DFT results

PBEsol run on AuRbO in No. 139, (110) facet, t_film = 14.0 Å finished: E_surf = 0.2 J m-2
SevenNet-0 (machine-learned potential) run on PdPtFe₂ in No. 47, (110) facet, t_film = 6.5 Å finished: E_surf = 1.5 J m-2
LDA run on iron tetraboride (FeB₄) in No. 58, (010) facet, t_film = 13.2 Å (remark: doubtful: it includes the strain energy of another functional's geometry) finished: E_surf = 4.1 J m-2
PET-MAD-S 1.6 (machine-learned potential) run on Sn2Sb2Te5 in Cm, (010) surface, 9.3 Å film finished: E_surf = 0.2 J m-2
PBEsol run on MoW₄ in No. 166, (0001) facet, t_film = 9.1 Å finished: E_surf = 3.9 J m-2
PBEsol run on IrScSi₃ in No. 107, (100) facet, t_film = 8.1 Å finished: E_surf = 1.3 J m-2
optB86b-vdW+U run on Zn₅S₃Se₂ in No. 160, (112̄0) facet, t_film = 3.8 Å (remark: doubtful: it includes the strain energy of another functional's geometry) finished: E_surf = 0.5 J m-2
r2SCAN+D3(BJ)-ATM run on antifluorite potassium oxide, (110) facet, t_film = 6.7 Å finished: E_surf = 0.5 J m-2
PBEsol run on HfTiGe2Si2 in F222, (110) surface, 4.3 Å film finished: E_surf = 1.5 J m-2
MACE-MPA-0 (machine-learned potential) run on trigonal Te in P3121, (0001) surface, 4.0 Å film (remark: doubtful) finished: E_surf = 0.3 J m-2
LAK run on CuPt-ordered InGaP2 in R3m, (11-20) surface, 8.0 Å film (remark: doubtful: it includes the strain energy of another functional's geometry) finished: E_surf = 0.7 J m-2
PBEsol run on Al₄GaAs₄Sb in No. 160, (112̄0) facet, t_film = 6.1 Å finished: E_surf = 0.8 J m-2
PBE run on ZrGeO4 in I41/a, (001) surface, 7.9 Å film (remark: doubtful: it includes the strain energy of another functional's geometry) finished: E_surf = 0.9 J m-2
CHGNet 0.3.0 (machine-learned potential) run on Heusler Ni2MnSn in Fm-3m, (110) surface, 6.4 Å film finished: E_surf = 0.8 J m-2
SevenNet-l3i5 (machine-learned potential) run on CuPt-ordered GaInSb₂ in No. 160, (112̄0) facet, t_film = 8.9 Å finished: E_surf = 0.3 J m-2
TPSS run on Zn₃MgS₃Se in No. 8, (010) facet, t_film = 7.8 Å (remark: doubtful: it includes the strain energy of another functional's geometry) finished: E_surf = 0.3 J m-2
PBEsol run on ZnCdSSe in No. 160, (112̄0) facet, t_film = 6.0 Å finished: E_surf = 0.3 J m-2
PET-OMAD-S (machine-learned potential) run on W₂GeSi₃ in No. 38, (010) facet, t_film = 6.9 Å finished: E_surf = 2.1 J m-2
LDA run on NiPtSi₂ in No. 26, (010) facet, t_film = 11.7 Å finished: E_surf = 2.6 J m-2
LDA run on InI in Cmcm, (100) surface, 4.7 Å film (remark: doubtful: it includes the strain energy of another functional's geometry) finished: E_surf = 0.2 J m-2
TPSS run on CaLiN in No. 62, (010) facet, t_film = 7.3 Å (remark: doubtful: it includes the strain energy of another functional's geometry) finished: E_surf = 1.0 J m-2
PBE+D3(BJ) run on zinc-blende mercury selenide, (110) facet, t_film = 4.4 Å (remark: doubtful: it includes the strain energy of another functional's geometry) finished: E_surf = 0.3 J m-2
LDA run on rock-salt TaC in Fm-3m, (110) surface, 14.3 Å film (remark: doubtful: it includes the strain energy of another functional's geometry) finished: E_surf = 3.8 J m-2 [expt.: TaC (phase not stated): mean surface energy = 1.29 J/m² (1373 K)]
PET-OMat-S (machine-learned potential) run on MnP-type palladium monosilicide in No. 62, (010) facet, t_film = 6.9 Å finished: E_surf = 1.2 J m-2